First-principles data

Q: What does DFT-PBEsol give for Hf2Mo3Pt (space group R-3m)?
A: The C33 is 357.6 GPa, the C44 is 71.13 GPa, the polycrystalline Poisson's ratio ν (Hill average) is 0.347, the polycrystalline longitudinal elastic wave velocity vl is 4.856 km/s, the vt (polycrystal) is 2.351 km/s and the θD from the mean sound velocity is 304.3 K.